Simulation summary

r2SCAN and r2SCAN+rVV10 gives CuLaBaSe2S (space group Cmcm, orthorhombic) a high-frequency dielectric constant ε_∞ of 6.53, an ionic contribution to the dielectric constant of 7.35, a refractive index of 2.56, a birefringence δ of 0.147, a below-gap reflectance of 0.191 and a high-frequency polarizability α_∞ of 24.4 Å³ per formula unit.
DFT-r2SCAN predicts that MgGa2SiAs4 (space group I-42m) has a lattice vibrational free energy at 50 K of 38 meV per atom, a lattice vibrational free energy at 100 K of 34 meV per atom, a lattice vibrational free energy at 200 K of 18 meV per atom, a lattice vibrational free energy at 298 K of -9 meV per atom, a lattice vibrational free energy at 600 K of -132 meV per atom and a lattice vibrational free energy at 1000 K of -355 meV per atom.